First-principles data

r2SCAN+SOC gives Zn$_2$Mg$_2$SeTe$_3$ (space group P-4m2, No. 115) ([100]–[001] shear strain: +2.25%) an energy relative to the unstrained cell of 1.044 meV/atom and a shear stress of 0.505 GPa.